Ni₈GeSi₃ (Imm2, no. 44), at 4 gigapascals
functional: GGA-PBEsol
longest distance from Ni to its first shell of neighbours: 2.605 Å
change in volume: -1.746 %